Calculated properties

Within r2SCAN, Si: the Si(001) surface with 1 Cl, 1 P and 4 H added, structure 3035fd is found to have an E − E_start of -5.24 eV.